At the r2SCAN+rVV10 level, H2S on clean Pt(111) (0.94 intact molecules per nm²) shows a shortest bond from adsorbate S to surface Pt of 2.28 Å and a largest change in S-H bond length on adsorption of 0.015 Å.